At the DFT (r2SCAN) level, the strontium zinc antimonide SrZnSb (space group P6<sub>3</sub>/mmc) shows a ρλ along the c-axis of 37.51 10⁻¹⁶ Ω m². At the DFT (PBEsol) level, the calcium ruthenium arsenide CaRu<sub>2</sub>As<sub>2</sub> (space group I4/mmm) shows a ρλ along the c-axis of 14.26 10⁻¹⁶ Ω m². According to DFT (r2SCAN), intermetallic LaMgZn<sub>2</sub>Al<sub>2</sub> (space group P-3m1) has a ρλ along the c-axis of 15.59 10⁻¹⁶ Ω m². At the DFT (r2SCAN) level, the magnesium titanium zirconium carbide MgTiZr<sub>2</sub>C (space group P4/mmm) shows a ρλ along the c-axis of 14.84 10⁻¹⁶ Ω m². According to DFT (PBEsol), YTiNb2Ge2 (space group P4mm) has a ρλ along the c-axis of 19.79 10⁻¹⁶ Ω m². At the DFT (r2SCAN) level, intermetallic AuAg<sub>5</sub> (space group P4/mmm) shows a ρλ along the c-axis of 10.61 10⁻¹⁶ Ω m². At the r²SCAN+D3(BJ)-ATM level, VAgSi2 (space group P4/mmm) shows a ρλ along the c-axis of 33.56 10⁻¹⁶ Ω m². At the DFT (PBEsol) level, Y2LuGaN (space group P4/mmm) (on the lattice of Y2ScGaN) shows a ρλ along the c-axis of 22.54 10⁻¹⁶ Ω m². According to DFT (PBEsol), In2Mg (space group I4/mcm) has a ρλ along the c-axis of 8.619 10⁻¹⁶ Ω m². According to DFT (PBEsol), Ga3NPAs (space group P3m1) (remark: doubtful) has a ρλ along the c-axis of 153.3 10⁻¹⁶ Ω m². According to DFT (r2SCAN), intermetallic CaScCu<sub>2</sub>Al<sub>2</sub> (space group P-3m1) has a ρλ along the c-axis of 20.80 10⁻¹⁶ Ω m². At the DFT (PBEsol) level, intermetallic Au<sub>2</sub>Cu<sub>3</sub>In (space group P-6m2) (on the lattice of Au2Ag3In) (remark: doubtful: a control may not isolate what it is meant to, or may not be quite as described) shows a ρλ along the c-axis of 14.32 10⁻¹⁶ Ω m². According to DFT (PBEsol), the magnesium yttrium copper silicide MgYCu<sub>2</sub>Si<sub>2</sub> (space group P-3m1) (on the lattice of MgYPt2Si2) has a ρλ along the c-axis of 11.57 10⁻¹⁶ Ω m². According to DFT (r2SCAN), BaGa2Si2 (space group P-3m1) has a ρλ along the c-axis of 66.29 10⁻¹⁶ Ω m². At the DFT (r2SCAN) level, Ca2RuZn3 (space group R-3m) shows a ρλ along the c-axis of 17.36 10⁻¹⁶ Ω m². According to DFT (r2SCAN), intermetallic Ru<sub>2</sub>Ir (space group P6<sub>3</sub>/mmc) has a ρλ along the c-axis of 4.906 10⁻¹⁶ Ω m². According to DFT (PBEsol), ZnAg (space group P4/nmm) has a ρλ along the c-axis of 8.735 10⁻¹⁶ Ω m². At the DFT (r2SCAN) level, TaNb2Pd3 (space group P4/mmm) shows a ρλ along the c-axis of 7.637 10⁻¹⁶ Ω m². At the DFT (r2SCAN) level, NbNi2Al3 (space group P4/mmm) shows a ρλ along the c-axis of 12.11 10⁻¹⁶ Ω m². At the DFT (r2SCAN) level, Ta3NbN2 (space group P3m1) shows a ρλ along the c-axis of 8.032 10⁻¹⁶ Ω m². According to DFT (r2SCAN), the barium cadmium copper arsenide BaCdCuAs<sub>2</sub> (space group I-4m2) has a ρλ along the c-axis of 21.41 10⁻¹⁶ Ω m². According to DFT (PBEsol), intermetallic Ti<sub>3</sub>Pd (space group I4/mmm) has a ρλ along the c-axis of 17.08 10⁻¹⁶ Ω m². According to DFT (r2SCAN), Sr2PdZnN (space group P4/mmm) has a ρλ along the c-axis of 14.56 10⁻¹⁶ Ω m². According to DFT (r2SCAN), YAgSi (space group P63mc) has a ρλ along the c-axis of 179.2 10⁻¹⁶ Ω m². According to DFT (r2SCAN), intermetallic BaAlGaSn<sub>2</sub> (space group I-4m2) has a ρλ along the c-axis of 20.32 10⁻¹⁶ Ω m². At the DFT (r2SCAN) level, intermetallic Sr<sub>2</sub>IrZn (space group R3m) shows a ρλ along the c-axis of 15.34 10⁻¹⁶ Ω m². According to SOGGA, intermetallic Pt<sub>3</sub>Cu (space group I4/mmm) has a ρλ along the c-axis of 9.499 10⁻¹⁶ Ω m² and an energy per atom referenced to the Cmmm structure of 41.81 meV per atom. At the DFT (r2SCAN) level, La<sub>2</sub>Zn<sub>2</sub>GeSn (space group P-6m2) shows a ρλ along the c-axis of 23.85 10⁻¹⁶ Ω m². According to DFT (PBEsol), the calcium palladium platinum germanide CaPdPtGe<sub>2</sub> (space group I-4m2) has a ρλ along the c-axis of 12.87 10⁻¹⁶ Ω m². At the DFT (PBEsol) level, intermetallic Sc<sub>2</sub>CuAg (space group P4/mmm) shows a ρλ along the c-axis of 11.63 10⁻¹⁶ Ω m², a Poisson's ratio (Voigt–Reuss–Hill average) of 0.326, a longitudinal sound velocity v<sub>l</sub> (polycrystalline) of 4.889 km s⁻¹, a polycrystalline transverse sound velocity of 2.485 km s⁻¹ and an elastic Debye temperature θ<sub>D</sub> of 316.8 K. According to DFT (PBEsol), the copper tin antimonide CuSn<sub>2</sub>Sb (space group R3m) has a ρλ along the c-axis of 6.092 10⁻¹⁶ Ω m². At the DFT (r2SCAN) level, TiCoSi (space group P63mc) shows a ρλ along the c-axis of 10.32 10⁻¹⁶ Ω m².